Computed values

Zn substituting for Ga (site 1 of 2) in defect chalcopyrite CdGa2Se4 in I-4 (1 in 10) was studied in DFT-r2SCAN, where its lattice constant a equals 5.789 Å, its lattice constant c equals 10.87 Å, its mean distance from the doped site to its 4 nearest neighbours equals 2.454 Å and its change in volume per atom equals -0.477 %.